DFT results

| crystal | space group | functional | result |
|---|---|---|---|
| Mn2FeCr3O8 | R-3m | r2SCAN+U | conduction-band effective mass parallel to the ab plane 19 mₑ |
| Cs3CdGe2Br9 | P-3m1, #164 | r2SCAN+rVV10 | conduction-band effective mass parallel to the ab plane 0.25 mₑ; electron effective mass along c 0.18 mₑ |